Calculated properties

HSE06-D3(BJ)//r²SCAN+rVV10 gives the ligand transfer F* + BF2Cl → Cl* + BF3, which hands Cl to a top La atom (originally bonded to 9 F) on LaF₃(0001) facet (in-plane supercell area: 1.33 nm2) (remark: not checked against measurements) an energy of the most strongly bound state found relative to the separated reactants of -2.15 eV and an energy of the separated products relative to the most strongly bound state found of 1.25 eV. PBEsol on HSE06 geometries predicts that Zr-site Y in zircon (ZrSiO₄) (charge 0, spin 1/2, about C1 symmetry, nucleus: O with 1 Si at 1.66 Å and 2 Zr at 2.22 to 2.29 Å, 2.32 Å from the atom with the most spin) (remark: the defect's images may have set the spin's place) has an isotropic ¹⁷O hyperfine constant A_iso of -28.6 MHz, an A_dip(¹⁷O) (A∥ = A_iso + 2A_dip) of -44.7 MHz and a Voronoi spin population of the atom of 0.284 electrons. DD-PBE0 on HSE06 geometries gives Zr-site Ti complexed with Zr-site Ca in monoclinic ZrO₂ (P2₁/c) (q = -1, S = 1/2, approximately C1 symmetry) (remark: this charge is never the stable one) a sum of Ca atomic spin populations of 0.01 electrons, a sum of O atomic spin populations of 1.04 electrons, a sum of Ti atomic spin populations of -0.02 electrons and a sum of Zr atomic spin populations of -0.02 electrons. a mean-field microkinetic model on rev-vdW-DF2 (worse than guessing on published processes) gives thermal ALD of CuAl2 on Al/Cu-terminated θ-CuAl2(101) from [CuI]3, then Al(CH3)2Cl, then H2 (doses: 10 Pa for 2 s then 100 Pa for 10 s then 100 Pa for 10 s, with 5 s purges) (remark: this model missed its lab check; growth may be false or begin too cold, as the functionals may put it too far downhill; growth from the precursor alone may be false; saturation is unsure, as dense layers rebuild the surface; by-products leave only because the model's crowding weakens their binding; unlimited, CVD-like growth from an endless supply of gas, off the film's composition, with solid CuI favoured; growth may be false, as a reactant would probably just condense) a net Al GPC at 100 °C of 0.00 atoms/nm² and a net Cu GPC at 100 °C of 14 atoms/nm². LAK with a full core hole on r²SCAN geometries gives the mean spectrum of 8 random O atoms in amorphous indium gallium zinc oxide with an atomic ratio of In:Ga:Zn = 1:3:6 (melt-quench model no. 5, without defects, 1 eV smearing, energy calibration from the experimental ZnO peak position) (remark: such values missed their lab check; a learned potential made the glass) an O K-edge absorption onset at a cross section of 0.25 Mb of 532.05 eV, a centroid energy of the O K-edge absorption spectrum between 528 and 548 eV of 538.53 eV and a position of the only O K-edge absorption peak of 534.5 eV. HSE06 on r²SCAN geometries gives a Ga atom (bonded to 4 O at 1.81 to 1.87 Å) in amorphous Ga-Zn mixed oxide with a molar Ga-to-Zn ratio of 2:1 (pristine, quenched model 8) (remark: such values missed their lab check; a learned potential made the glass; the sign means little, as η is near 1) a gallium-71 quadrupolar coupling C_Q of 12.1 MHz. harmonic transition-state theory on r²SCAN+rVV10//rev-vdW-DF2 predicts that MoO₂Cl₂* → MoOCl₂* + O* on Mo(321) precovered with 16.2 B/nm² (periodic surface cell of 1.11 square nanometres) (remark: the same calculation in rev-vdW-DF2 missed its lab check on clean surfaces' barriers; it may split as it lands; the search may have missed a lower arrangement of the layer; may be too fast, as any rise to the separated fragments isn't counted) has a lg(k_fwd/s⁻¹) at 200 °C of 0.4, a lg(k_fwd/s⁻¹) at 300 °C of 2.6 and a lg(k_fwd/s⁻¹) at 400 °C of 4.2. optB86b-vdW on r²SCAN geometries predicts that vacancy-mediated Sn diffusion in ZrB₂ (P6/mmm) (substitutional on the Zr site, paired with V_Zr) (remark: not checked against measurements; activation energies built on it missed their lab check) has a barrier to migration parallel to the (001) plane of 5.09 eV, an upper bound on the migration barrier for three-dimensional diffusion of 8.57 eV and a highest saddle-point energy for solute jumps, relative to the most stable solute–vacancy pair of 0.74 eV.